First-principles data

- NaSrP (Pnma): HSE06 calculated E<sub>g</sub>^dir 2.11 eV
- LaOBr (P4/nmm): r2SCAN net spin moment 0.00 μB/atom
- Ti3Tc (Fm-3m): r2SCAN net spin moment 0.72 μB/atom
- BaAuIn3 (I4mm): r2SCAN electron-phonon resistivity at 300 K 17.5 μΩ-cm